Computed values

[r2SCAN+SOC] Sc2PdCu2(100) slab (space group I4/mmm), thickness t = 9.9 Å: electronic DOS in a window of about ±0.2 eV centered on the Fermi energy = 0.494 states/eV per atom
[DFT (PBEsol)] Ca2CuO2Cl2 (space group I4/mmm), (100) surface, 7.6 Å film: electronic DOS in a window of about ±0.2 eV centered on the Fermi energy = 0.369 states/eV per atom
[r2SCAN meta-GGA] Mo3N2(10-11) slab (space group R-3m), thickness t = 4.9 Å: electronic DOS in a window of about ±0.2 eV centered on the Fermi energy = 0.492 states/eV per atom
[r2SCAN meta-GGA] Zr2FeIn(110) slab (space group P4/mmm), thickness t = 8.9 Å: electronic DOS in a window of about ±0.2 eV centered on the Fermi energy = 0.586 states/eV per atom, degree of spin polarisation around E_F = -0.37 %, highest spin magnetic moment among all atomic sites = 2.220 Bohr magnetons
[HSE06 hybrid DFT] Nb5VW4 (space group P4/mmm), (101) surface, 9.4 Å film: electronic DOS in a window of about ±0.2 eV centered on the Fermi energy = 0.672 states/eV per atom
[DFT-LDA] YZn2Ga2(100) slab (space group I4/mmm), thickness t = 8.1 Å: electronic DOS in a window of about ±0.2 eV centered on the Fermi energy = 0.436 states/eV per atom
[r2SCAN+D3(BJ)-ATM] TiMoSe4 (space group Cm), sheet, 3 layers: electronic DOS in a window of about ±0.2 eV centered on the Fermi energy = 0.527 states/eV per atom
[rev-vdW-DF2] MgHf2Zr(110) slab (space group P4mm), thickness t = 4.4 Å: electronic DOS in a window of about ±0.2 eV centered on the Fermi energy = 1.183 states/eV per atom
[r2SCAN+rVV10] Co3Ga4(0001) slab (space group R-3m), thickness t = 12.8 Å: electronic DOS in a window of about ±0.2 eV centered on the Fermi energy = 0.645 states/eV per atom
[r2SCAN+rVV10] Ta4Mo3(100) slab (space group C2/m), thickness t = 10.1 Å: electronic DOS in a window of about ±0.2 eV centered on the Fermi energy = 0.775 states/eV per atom
[DFT (PBEsol)] HfRhSi, thin (100)-oriented layer, about 13 Å thick, with niobium in place of the outermost hafnium: electronic DOS in a window of about ±0.2 eV centered on the Fermi energy = 0.645 states/eV per atom, degree of spin polarisation around E_F = 5.11 %, highest spin magnetic moment among all atomic sites = 0.348 Bohr magnetons
[DFT-LDA] SrPd2ZnAl(100) slab (space group I-4m2), thickness t = 8.3 Å: electronic DOS in a window of about ±0.2 eV centered on the Fermi energy = 0.492 states/eV per atom
[HSE06 hybrid DFT] Ca2RhAl3(10-10) slab (space group P6_3/mmc), thickness t = 4.8 Å (remark: doubtful): electronic DOS in a window of about ±0.2 eV centered on the Fermi energy = 0.729 states/eV per atom
[vdW-DF-cx] IrCoNi2Al4 (space group I4mm): electronic DOS in a window of about ±0.2 eV centered on the Fermi energy = 0.539 states/eV per atom
[DFT-LDA] Ag4CuS2 (space group R-3m): electronic DOS in a window of about ±0.2 eV centered on the Fermi energy = 0.340 states/eV per atom
[LDA (VWN)] Au3Cu (space group I4/mmm) (remark: doubtful): electronic DOS in a window of about ±0.2 eV centered on the Fermi energy = 0.259 states/eV per atom
[rVV10] PtTa2Se6 (space group C2/m), ultrathin sheet, thickness of 2 layers: electronic DOS in a window of about ±0.2 eV centered on the Fermi energy = 0.161 states/eV per atom
[HSE06 hybrid DFT] ordered YTe0.5S0.5 (space group P6_3/mmc): electronic DOS in a window of about ±0.2 eV centered on the Fermi energy = 0.213 states/eV per atom
[MVS] YHfN2(11-20) slab (space group R-3m), thickness t = 8.2 Å: electronic DOS in a window of about ±0.2 eV centered on the Fermi energy = 0.458 states/eV per atom
[r2SCAN meta-GGA] Ta4W3(010) slab (space group Cm), thickness t = 8.0 Å: electronic DOS in a window of about ±0.2 eV centered on the Fermi energy = 0.787 states/eV per atom
[HSE06 hybrid DFT] BaFeRhP2 (space group I-4m2): electronic DOS in a window of about ±0.2 eV centered on the Fermi energy = 0.262 states/eV per atom
[AM05] Sc2RuCo(110) slab (space group Fm-3m), thickness t = 4.4 Å: electronic DOS in a window of about ±0.2 eV centered on the Fermi energy = 1.563 states/eV per atom, degree of spin polarisation around E_F = -57.23 %, highest spin magnetic moment among all atomic sites = 0.755 Bohr magnetons
[WC] Mg3WRh4(100) slab (space group I4/mmm), thickness t = 8.7 Å: electronic DOS in a window of about ±0.2 eV centered on the Fermi energy = 0.503 states/eV per atom
[HSE06+D3(BJ)] TaMoS4 (space group Pmma), sheet, 2 layers: electronic DOS in a window of about ±0.2 eV centered on the Fermi energy = 0.274 states/eV per atom